Computed values

crystal, space group, case, theory, remark, result
"interfacial N dangling bond backed by three Ga, with F added, in Al2O3/Al0.25Ga0.75N(0001)", -, "at a depth of 1.2 Å in Al0.25Ga0.75N, measured from interface 2 between its N face (000-1) and Al2O3", HSE06, one site in one model; a lower structure may be missing; the passivant doesn't stay bonded at the defect; the defect moves or rebonds away from this site; its depth differs with its charge; this method missed its lab check, 0/-1 trap level above the Al0.25Ga0.75N valence band edge 1.26 eV; -1/-2 trap level above the Al0.25Ga0.75N valence band edge 1.94 eV
amorphous In-Zn oxide (In:Zn = 1:1), -, "O atom (bonded to 2 In and 2 Zn; 3.40 Å from the defect) at interstitial H (charge -1; as a hydroxyl; nearest metals In at 2.2 Å, Zn at 2.3 Å, Zn at 2.3 Å, Zn at 2.5 Å and Zn at 2.8 Å)", r2SCAN, "such values missed their lab check; a learned potential made the glass; it may ionize in a larger cell; metals trap two of the electrons, and in HSE06 such forms are almost never as stable as charge +1", ¹⁷O QCC (C_Q) 4.30 MHz; quadrupolar asymmetry parameter η_Q 0.59
non-crystalline CaMgSi2O6, -, "one He atom, most favorable site in one cell, center to nearest glass atom 2.9 Å before insertion, shortest contact after insertion 2.91 Å for He–O", r2SCAN+rVV10, not checked against measurements; a learned potential made the glass, "solution energy (relative to the free gas, negative if bound) -0.05 eV; ZPE correction to E_sol 0.02 eV"
bare rutile SnO2(110), -, "ordered monolayer of the thiol C12H10S (R-SH → RS* + H*, R = biphenyl-4-yl, H* on a surface anion), 3.11 molecules per nm², 2 per cell", rev-vdW-DF2, sensitive to the slab's thickness, mean count of surface attachment bonds 1 per molecule; mean d(S_mol–Sn_surf) 2.54 Å
gaseous Mo(CH3)2Cl2, -, -, PBE0-D3(BJ)//ωB97X-D3(BJ), "the singlet is spin-contaminated, so the true gap may be twice this", singlet–triplet energy difference (singlet minus triplet) 39.9 kJ mol⁻¹
gas-phase proton-transfer reaction MoCl3F3 + HCl → MoCl4F2 + HF, -, -, PW6B95-D3(BJ)//ωB97X-D3(BJ), the same calculation in ωB97M-V missed its lab check on activation energies, activation enthalpy ΔH‡ at 298 K for the singlet pathway from isolated reactants 71.9 kJ mol⁻¹
interstitial Ta in amorphous Si3N4, -, mean of per-cell minimum-energy sites, r2SCAN+rVV10 on r2SCAN geometries, not checked against measurements; a learned potential made the glass; the guest binds to a flaw of the glass in some cells, ε(3+/2+) − E_v 0.61 eV; ε(2+/1+) − E_v 0.98 eV
"fluorinated monoclinic ZrO2(-111), with 18.0 F per nm²", -, "ligand transfer F* + HCOOH → HCOO* + HF, which hands HCOO to a top Zr atom (originally bonded to 5 F and 3 O), 1.33 nm² cell", r2SCAN+rVV10, "this method missed its lab check on barriers; the starting site has a lower form; the surface is metastable, as it has a lower form", E_a from the adsorbed state 0.82 eV; transition-state energy relative to the separated reactants -0.41 eV; reverse barrier from the adsorbed products 0.01 eV
diamond (carbon), -, "Ni at a substitutional site, charge -2, spin 1, about C3v symmetry, nucleus: C with 4 C at 1.48 to 1.55 Å, 2.63 Å from the atom with the most spin, mean of 3 alike", HSE06, -, "isotropic HFCC for ¹³C -6.09 MHz; dipolar part of the ¹³C hyperfine interaction, (A∥ − A_iso)/2 0.68 MHz; net unpaired spin inside the atomic Voronoi polyhedron -0.004 electrons; integrated s spin density inside the atomic PAW sphere -0.002 electrons; p-orbital spin population in the atom's PAW sphere -0.006 electrons"
4H-carborundum, P63mc, "Sc–O complex (Sc_Si–O_i), 4H polytype, charge -1, on the Si site with 4 C at 1.88 to 1.89 Å and the C site with 4 Si at 1.89 Å, atom: C with 1 O at 1.41 Å, 2 Si at 1.79 Å and 1 Sc at 2.16 Å, 1.4 Å from the defect", r2SCAN ΔSCF, such values missed their lab check, "carbon 1s core-electron binding energy minus its value at the same site in the defect-free lattice -0.21 eV; C 1s BE shift referenced to the mean over C sites in the pristine host -0.19 eV; initial-state term of ΔE_B(C 1s) (defective minus perfect crystal, same site) -0.33 eV; final-state relaxation contribution to the C 1s BE shift from the perfect-lattice value at the same site 0.12 eV"
amorphous Ga-Zn oxide (Ga:Zn = 1:2), -, "Ga atom (with a share of the trapped electrons; neighbours O at 1.98, 1.98 and 2.12 Å; nearest metal Ga at 3.11 Å; 2.49 Å from the defect) at interstitial H (charge -1; as a hydroxyl; nearest metals Zn at 2.5 Å, Ga at 2.5 Å, Zn at 2.6 Å, Ga at 2.7 Å and Zn at 2.8 Å)", HSE06 ΔSCF on r2SCAN geometries, "not checked against measurements; a learned potential made the glass; it may ionize in a larger cell; metals trap two of the electrons, and in HSE06 such forms are almost never as stable as charge +1; without the cell's charged background, about 0.2 eV higher per unit of positive charge", ΔBE(Ga 2p) relative to the Ga mean in the defect-free film -1.25 eV
gaseous Pt(C2Me2)(CO)2, -, name: (2-butyne)dicarbonylplatinum, ωB97M-V//ωB97X-D3(BJ), not checked against measurements, ionisation energy (vertical) 8.31 eV; adiabatic ionization potential 7.99 eV